First-principles data

We ran DD-PBE0 on HSE06 geometries on scandium at the hafnium position (ScHf) in polar orthorhombic HfO2 [Pca21, #29] (charge +1, spin 1, about C1 symmetry, nucleus: O with 2 Hf at 2.03 to 2.13 Å and 1 Sc at 2.13 Å, 2.65 Å from the atom with the most spin) (remark: a lower, rearranged state exists; the electron may be partly the host's own) and found that its ¹⁷O isotropic hyperfine coupling constant is -5.72 MHz, its anisotropic part b of the ¹⁷O hyperfine interaction (A∥ = a_iso + 2b) is -4.13 MHz, its electric quadrupole interaction constant eQV_zz/h of O-17 is -1.35 MHz and its atomic spin population (Voronoi partitioning) is 0.075 electrons.

When the strontium-hydrogen pair (Sr_Hf–H_i) in HfZrO4 [Pc, #7] (polar orthorhombic phase, Hf and Zr in alternate (001) planes, charge 0, spin 1/2, about C1 symmetry, nucleus: O with 1 O at 2.08 Å, 1 Hf at 2.09 Å, 1 Zr at 2.10 Å and 1 Sr at 2.32 Å, with the most spin) is calculated with DD-PBE0 on HSE06 geometries (remark: this charge is never the stable one), the ¹⁷O isotropic hyperfine coupling constant is -52.2 MHz, the anisotropic part b of the ¹⁷O hyperfine interaction (A∥ = a_iso + 2b) is -94.7 MHz, the electric quadrupole interaction constant eQV_zz/h of O-17 is -9.69 MHz and the atomic spin population (Voronoi partitioning) is 0.585 electrons.

We ran PBEsol on HSE06 geometries on the zinc-zirconium pair (ZnAl–ZrAl) in alpha-Al2O3 (charge -1, spin 1/2, about C1 symmetry, nucleus: O with 3 Al at 1.82 to 1.94 Å and 1 Zr at 2.09 Å, 2.09 Å from the atom with the most spin) and found that its ¹⁷O isotropic hyperfine coupling constant is 3.17 MHz, its anisotropic part b of the ¹⁷O hyperfine interaction (A∥ = a_iso + 2b) is -5.19 MHz, its electric quadrupole interaction constant eQV_zz/h of O-17 is -2.59 MHz and its atomic spin population (Voronoi partitioning) is 0.065 electrons.

We ran r2SCAN on HSE06 geometries on iridium at the zirconium position (IrZr) in monoclinic ZrO2 (charge +1, spin 1, about C1 symmetry, nucleus: O with 1 Ir at 2.05 Å and 3 Zr at 2.22 to 2.52 Å, 2.05 Å from the atom with the most spin) (remark: the ground state is unsure; in a test radical the isotropic part was over 25% off the all-electron value) and found that its ¹⁷O isotropic hyperfine coupling constant is -6.13 MHz and its anisotropic part b of the ¹⁷O hyperfine interaction (A∥ = a_iso + 2b) is -6.04 MHz.

When Ga on Mg's site next to interstitial H in MgO [Fm-3m] (charge -1, spin 1/2, about C3v symmetry, nucleus: O with 5 Mg at 2.01 to 2.11 Å and 1 Ga at 2.28 Å, 2.28 Å from the atom with the most spin, mean of 3 alike) is calculated with DD-PBE0 on HSE06 geometries (remark: this charge is never the stable one), the ¹⁷O isotropic hyperfine coupling constant is -138 MHz, the anisotropic part b of the ¹⁷O hyperfine interaction (A∥ = a_iso + 2b) is -13.9 MHz, the electric quadrupole interaction constant eQV_zz/h of O-17 is -0.44 MHz and the atomic spin population (Voronoi partitioning) is 0.096 electrons.

When the lanthanum-vacancy pair (LaHf–VO) in hafnon (HfSiO4) (charge -2, spin 1/2, about Cs symmetry, nucleus: O with 1 Si at 1.70 Å and 2 Hf at 2.09 to 2.28 Å, 2.28 Å from the atom with the most spin) is calculated with r2SCAN on HSE06 geometries (remark: in a test radical the isotropic part was over 25% off the all-electron value), the ¹⁷O isotropic hyperfine coupling constant is 12.5 MHz and the anisotropic part b of the ¹⁷O hyperfine interaction (A∥ = a_iso + 2b) is 0.55 MHz.

We ran PBEsol on HSE06 geometries on iridium at the silicon position (IrSi) in alpha-quartz SiO2 [P3221, #154] (charge -2, spin 1/2, about C1 symmetry, nucleus: O with 1 Si at 1.58 Å and 1 Ir at 1.98 Å, 1.98 Å from the atom with the most spin) and found that its ¹⁷O isotropic hyperfine coupling constant is -4.78 MHz, its anisotropic part b of the ¹⁷O hyperfine interaction (A∥ = a_iso + 2b) is -17.2 MHz, its electric quadrupole interaction constant eQV_zz/h of O-17 is -4.12 MHz and its atomic spin population (Voronoi partitioning) is 0.107 electrons.

We ran r2SCAN on HSE06 geometries on the silver-nitrogen pair (AgZn–NO) in B4 ZnO (charge 0, spin 1, about C1 symmetry, nucleus: O with 3 Zn at 1.93 to 1.94 Å and 1 Ag at 2.25 Å, 3.44 Å from the atom with the most spin) (remark: the ground state is unsure; in a test radical the isotropic part was over 25% off the all-electron value) and found that its ¹⁷O isotropic hyperfine coupling constant is -8.05 MHz and its anisotropic part b of the ¹⁷O hyperfine interaction (A∥ = a_iso + 2b) is -4.67 MHz.

When the aluminum-magnesium pair (AlGa–MgGa) in beta-Ga2O3 (charge +1, spin 1, on the Ga site with 6 O at a mean 2.00 Å and the Ga site with 6 O at a mean 2.00 Å, about C1 symmetry, nucleus: O with 2 Ga at 1.92 to 2.11 Å and 1 Mg at 2.14 Å, with the most spin) is calculated with PBEsol on HSE06 geometries, the ¹⁷O isotropic hyperfine coupling constant is -11.5 MHz, the anisotropic part b of the ¹⁷O hyperfine interaction (A∥ = a_iso + 2b) is -41.0 MHz, the electric quadrupole interaction constant eQV_zz/h of O-17 is -7.01 MHz and the atomic spin population (Voronoi partitioning) is 0.564 electrons.

We ran DD-PBE0 on HSE06 geometries on the nitrogen-silicon pair (NO–SiGe) in tetragonal GeO2 (charge 0, spin 1/2, about C2v symmetry, nucleus: O with 1 Si at 1.80 Å and 2 Ge at 1.89 to 1.93 Å, 2.58 Å from the atom with the most spin, mean of 4 alike) and found that its ¹⁷O isotropic hyperfine coupling constant is -3.67 MHz, its anisotropic part b of the ¹⁷O hyperfine interaction (A∥ = a_iso + 2b) is -3.12 MHz, its electric quadrupole interaction constant eQV_zz/h of O-17 is 7.46 MHz and its atomic spin population (Voronoi partitioning) is 0.015 electrons.

When the phosphorus-vacancy pair (PSi–VZr) in zircon-type ZrSiO4 (charge 0, spin 1/2, about C1 symmetry, nucleus: O with 1 Si at 1.61 Å and 2 Zr at 2.15 to 2.28 Å, 2.75 Å from the atom with the most spin) is calculated with PBEsol on HSE06 geometries (remark: this charge is never the stable one), the ¹⁷O isotropic hyperfine coupling constant is -0.72 MHz, the anisotropic part b of the ¹⁷O hyperfine interaction (A∥ = a_iso + 2b) is -6.75 MHz, the electric quadrupole interaction constant eQV_zz/h of O-17 is -2.12 MHz and the atomic spin population (Voronoi partitioning) is 0.040 electrons.

When Sb on Sn's site next to Zn on Sn's site in rutile SnO2 [P42/mnm] (charge +1, spin 1, about C1 symmetry, nucleus: O with 2 Sn at 2.17 to 2.18 Å and 1 Zn at 2.22 Å, 2.9 Å from the atom with the most spin) is calculated with r2SCAN on HSE06 geometries (remark: in a test radical the isotropic part was over 25% off the all-electron value), the ¹⁷O isotropic hyperfine coupling constant is -46.4 MHz and the anisotropic part b of the ¹⁷O hyperfine interaction (A∥ = a_iso + 2b) is -57.4 MHz.